First-principles data

We ran LDA on the (100) surface of Co3B (Pnma) (7.6 Å film) (remark: doubtful: it includes the strain energy of another functional's geometry) and found that its surface energy is 3.63 J/m2. We ran PBE on the (100) surface plane of ZrCuSi₂ (P4/nmm) (3.7 Å thick film) (remark: doubtful: it includes the strain energy of another functional's geometry) and found that its surface energy is 1.67 J/m2. We ran PET-OMat-S (machine-learned potential) on the (101̄0) surface plane of rhombohedral aluminium fluoride (5.7 Å thick film) and found that its surface energy is 0.84 J/m2. When the (010) surface of HfTiO4 (P21/m) (5.5 Å film) is calculated with PBE, the surface energy is 0.91 J/m2. When the (110) surface of NbRh (P4/mmm) (8.0 Å film) is calculated with r²SCAN, the surface energy is 2.66 J/m2. When the (112̄0) surface plane of TiSiC₂ (P6₃mc) (6.4 Å thick film) is calculated with optB88-vdW (remark: doubtful: it includes the strain energy of another functional's geometry), the surface energy is 2.04 J/m2. When the (110) surface plane of WGeSi (I4mm) (9.2 Å thick film) is calculated with rev-vdW-DF2 (remark: doubtful: it includes the strain energy of another functional's geometry), the surface energy is 2.16 J/m2. We ran LDA on the (001) surface of FeTi2S4 (C2/m) (10.0 Å film) (remark: doubtful) and found that its surface energy is 1.91 J/m2. We ran PET-OMAD-S (machine-learned potential) on the (110) surface plane of beta-GaAlO₃ (11.6 Å thick film) and found that its surface energy is 2.09 J/m2. We ran PET-OMat-S (machine-learned potential) on the (001) surface plane of cobalt antimony sulfide (P2₁3) (5.8 Å thick film) and found that its surface energy is 0.72 J/m2. We ran r²SCAN on the (110) surface of orthorhombic tridymite (SiO2) (C2221) (13.0 Å film) (remark: doubtful: it includes the strain energy of another functional's geometry) and found that its surface energy is 1.91 J/m2. When SiO2 (phase not stated) is measured, the mean surface energy is 0.2577 J/m² (powder, filler surface in air, sum of dispersion and polar components, gravimetric wetting measurement). We ran r²SCAN on the (001) surface plane of beta-tin (I4₁/amd) (11.1 Å thick film) and found that its surface energy is 0.50 J/m2. In the lab, Sn (I41/amd) shows a mean surface energy of 0.68 J/m² (at the melting point). We ran r2SCAN+rVV10 on the (001) surface plane of orthorhombic zirconium ruthenium phosphide (14.6 Å thick film) and found that its surface energy is 2.74 J/m2. We ran PBEsol on the (001) surface plane of β-cobalt (15.7 Å thick film) and found that its surface energy is 2.96 J/m2. In experiments on Co (Fm-3m), the mean surface energy is 2.282 J/m² (high temperature, near melting point). When the (11-20) surface of wurtzite InP (P63mc) (8.3 Å film) is calculated with r²SCAN, the surface energy is 0.64 J/m2. Measurements on InP (F-43m) find a surface energy of 0.86 J/m² (single crystal, (110) face, indentation bend fracture). We ran PBE on the (001) surface plane of NaLuO₂ (I4₁/amd) (7.5 Å thick film) and found that its surface energy is 0.81 J/m2. We ran MACE-MPA-0 (machine-learned potential) on the (010) surface plane of RbRu₂Ge₂ (Fddd) (5.3 Å thick film) and found that its surface energy is 0.91 J/m2. When the (112̄0) surface plane of cadmium metaarsenate (P3̄1m) (4.9 Å thick film) is calculated with PBE (remark: doubtful: it includes the strain energy of another functional's geometry), the surface energy is 0.70 J/m2. We ran PBEsol on the (112̄0) surface plane of delta-tungsten mononitride (10.0 Å thick film) (remark: doubtful: it includes the strain energy of another functional's geometry) and found that its surface energy is 2.40 J/m2. We ran LDA on the (010) surface plane of nickel diantimonide (Pnnm) (15.9 Å thick film) and found that its surface energy is 1.06 J/m2. We ran PBEsol on the (001) surface plane of TaW₂ (Fmmm) (13.5 Å thick film) and found that its surface energy is 3.50 J/m2. When the (110) surface plane of ordered Sc₀.₅In₀.₅N (P4/mmm) (4.6 Å thick film) is calculated with PBEsol, the surface energy is 1.04 J/m2. When the (112̄0) surface plane of AuCoAs₂ (P3̄m1) (5.8 Å thick film) is calculated with r²SCAN (remark: doubtful: it includes the strain energy of another functional's geometry), the surface energy is 0.88 J/m2. When the (112̄0) surface plane of SnCdSeTe (R3m) (8.7 Å thick film) is calculated with PET-MAD-S 1.6 (machine-learned potential), the surface energy is 0.20 J/m2. We ran MACE-MPA-0 (machine-learned potential) on the (001) surface plane of Ba₂CuO₃ (Immm) (12.9 Å thick film) and found that its surface energy is 0.42 J/m2. We ran MACE-MPA-0 (machine-learned potential) on the (010) surface plane of Al₆As₂PSb₃ (Cm) (18.7 Å thick film) and found that its surface energy is 0.49 J/m2. When the (010) surface plane of BaPSe₃ (P2₁/c) (12.2 Å thick film) is calculated with PBE, the surface energy is 0.38 J/m2. When the (100) surface plane of Nb₄CN₂ (I4/mmm) (6.6 Å thick film) is calculated with PET-OMAD-S (machine-learned potential), the surface energy is 1.63 J/m2. When the (11-20) surface of LaCuGe (P63/mmc) (8.6 Å film) is calculated with PET-OMat-S (machine-learned potential), the surface energy is 1.21 J/m2. When the (100) surface of RuCuAl4 (P4/nmm) (6.2 Å film) is calculated with r2SCAN+SOC (remark: doubtful: it includes the strain energy of another functional's geometry), the surface energy is 1.46 J/m2. We ran PBE on the (112̄0) surface plane of vanadium monocarbide (P6̄m2) (9.8 Å thick film) (remark: doubtful: it includes the strain energy of another functional's geometry) and found that its surface energy is 2.60 J/m2. As measured, VC (Fm-3m) has a mean surface energy of 1.35 J/m². When the (112̄0) surface plane of CSi₃ (R3m) (8.2 Å thick film) is calculated with PBEsol, the surface energy is 1.04 J/m2.